Calculated properties

## perovskite KTaO3:Nb (2 Nb_Ta per 8 f.u.), single quasi-random supercell, zero stress
HSE06 on r²SCAN+rVV10 geometries results
remark: not checked against measurements
energy relative to 0.75 perovskite KTaO3 + 0.25 perovskite KNbO3: 9.1 meV per formula unit